Computed values

MACE-MPA-0 (machine-learned potential) predicts that Fe6GaGe (space group P4/mmm) has an elastic constant C44 of 106.7 GPa, a Poisson's ratio (Hill average) of 0.343, a longitudinal speed of sound in a polycrystal of 5.362 km/s, a transverse speed of sound in a polycrystal of 2.621 km/s and an elastic Debye temperature of 380.4 K. PBEsol predicts that Cu₂CoSrO₄ (space group P4/mmm) has a computed band gap of 0.00 eV. MS-B86bl gives AuLaCa₂Ba (space group P4/mmm) a density of states within about 0.2 eV of the Fermi level of 1.046 states/eV per atom. HSE06 predicts that Ag₄PdY (space group F4̄3m) has a volume of 19.2 Å³ per atom. rVV10 predicts that SnAlSe₃ (space group P3̄1m) has an elastic constant C11 of 97.20 GPa, an elastic constant C12 of 34.08 GPa, an elastic constant C13 of 11.39 GPa, an elastic constant C33 of 33.65 GPa and an elastic constant C44 of 0.31 GPa. PBEsol predicts that ordered LiSrP₀.₅As₀.₅ (space group P6̄m2) has a hole mass (harmonic mean over directions) of 0.238 m_e, a shear modulus (Hill average) of 36.89 GPa, a Young's modulus (Hill average) of 86.97 GPa, an elastic constant C11 of 103.9 GPa and an elastic constant C12 of 20.31 GPa. PET-OMat-S (machine-learned potential) gives CuNiSrSi (space group R3m) a volume of 19.2 Å³ per atom. PET-MAD-S 1.6 (machine-learned potential) predicts that ordered In₀.₆Ga₀.₄As₀.₂P₀.₈ (space group Imm2) has a bulk modulus of 68 GPa.